Compound & Symmetry & Functional & Result \\
\hline
RbK2AgF6 & P21/c & DFT-r2SCAN & per-atom electron population of the occupied Rb(4p) states 6.0; centroid of the occupied Rb 4p PDOS (E_VBM = 0) -8.09 eV; per-atom electron population of the occupied K(3p) states 6.0; centroid of the occupied K 3p PDOS (E_VBM = 0) -10.74 eV; per-atom electron population of the occupied Ag(4d) states 8.9; centroid of the occupied Ag 4d PDOS (E_VBM = 0) -3.51 eV \\
BaSr2FeO5 & Immm & DFT-HSE06 & computed spin-resolved band gap (one channel) 3.22 eV \\
Ba4AsSe2I & P2/m & r2SCAN+rVV10 & hull distance 55 meV atom⁻¹; atomisation energy per atom 4.37 eV atom⁻¹; density ρ 4.93 g/cm^3; DFT+SOC formation energy -2.018 eV atom⁻¹ \\
SrCuPuO5 & C2/c & DFT-r2SCAN & computed Eg (with SOC) 0.00 eV \\